{"compound": "PdTaTe₂", "space_group": "P2₁/c", "system": "isolated sheet, 2 layers", "method": "vdW-DF3-opt2", "remark": "doubtful", "density of states within about 0.2 eV of the Fermi energy [states/eV per atom]": 0.463}
{"compound": "Fe₂La₂NP₂", "space_group": "C2/m", "system": "(110) slab, 10.4 Å film", "method": "DFT-HSE06", "density of states within about 0.2 eV of the Fermi energy [states/eV per atom]": 0.285}
{"compound": "Hf3C2N", "space_group": "P-3m1", "system": "(10-10) surface, 5.6 Å film", "method": "DFT-PBEsol", "density of states within about 0.2 eV of the Fermi energy [states/eV per atom]": 0.626}
{"compound": "Ca₃N₆YZr₂", "system": "thin (010)-oriented layer, about 10 Å thick ({11-20} on the underlying hexagonal axes), with Cd for the outermost Ca", "method": "DFT-r2SCAN", "density of states within about 0.2 eV of the Fermi energy [states/eV per atom]": 0.655}
{"compound": "Au₂La₈Pt", "space_group": "C2/m", "system": "(110) slab, 10.0 Å film", "method": "DFT-HSE06", "density of states within about 0.2 eV of the Fermi energy [states/eV per atom]": 1.054}
{"compound": "La₅PtZn₄", "space_group": "P4/mmm", "system": "(110) slab, 10.5 Å film", "method": "DFT-HSE06", "density of states within about 0.2 eV of the Fermi energy [states/eV per atom]": 0.651}
{"compound": "B₃W₂", "space_group": "Imm2", "method": "DFT-r2SCAN", "density of states within about 0.2 eV of the Fermi energy [states/eV per atom]": 0.249}
{"compound": "Fe₃MnNi", "space_group": "I4mm", "system": "(110) slab, 5.9 Å film", "method": "DFT-HSE06", "density of states within about 0.2 eV of the Fermi energy [states/eV per atom]": 0.280, "spin polarization near EF [%]": -23.79, "maximum atom-resolved spin moment [μ_B]": 3.597}
{"compound": "N₂Zr₃", "space_group": "R3̄c", "system": "(0001) slab, 7.8 Å film", "method": "DFT-r2SCAN", "density of states within about 0.2 eV of the Fermi energy [states/eV per atom]": 0.460}
{"compound": "Ni₂PdZn₃", "system": "thin (110)-oriented layer, about 8 Å thick, with Mn for the outermost Ni", "method": "DFT-r2SCAN", "remark": "doubtful", "density of states within about 0.2 eV of the Fermi energy [states/eV per atom]": 0.472}
{"compound": "Ti4Nb4Zn", "space_group": "I4/mmm", "method": "DFT-HSE06", "density of states within about 0.2 eV of the Fermi energy [states/eV per atom]": 0.986}
{"compound": "Hf₂N₄TiZr", "space_group": "C2/m", "system": "(010) slab, 6.3 Å film", "method": "DFT (LDA)", "density of states within about 0.2 eV of the Fermi energy [states/eV per atom]": 0.504}